DFT results

Sr2Co6Al3Ga [P-6m2] was studied in r²SCAN, where its density equals 5.747 g/cm³, its mean nearest-neighbour distance equals 2.578 Å, its lattice parameter a equals 5.483 Å, its lattice parameter c equals 7.540 Å, its average nearest-neighbor distance around Ga (CN = 6) equals 2.460 Å and its average nearest-neighbor distance around Al (CN = 6) equals 2.462 Å.
monoclinic BiSbTe5 [Cm] was studied in rVV10, where its density equals 6.163 g/cm³, its mean nearest-neighbour distance equals 3.018 Å, its lattice parameter a equals 15.03 Å, its b-axis length equals 4.321 Å, its lattice parameter c equals 9.063 Å and its ∠(a, c) of the conventional cell equals 117.5 °.
Within r²SCAN, hexagonal YNi2Ge [P63/mmc] is found to have a density of 7.137 g/cm³, a mean nearest-neighbour distance of 2.503 Å, a lattice parameter a of 4.052 Å and an average distance from the Ge site to its 6 nearest neighbors of 2.399 Å.
Within PBEsol, rhombohedral Ti3VCN3 [R3m] is found to have a density of 5.619 g/cm³, a mean nearest-neighbour distance of 2.082 Å, a lattice parameter a of 2.961 Å, a lattice parameter c of 29.03 Å and an average distance from the V site to its 6 nearest neighbors of 2.074 Å.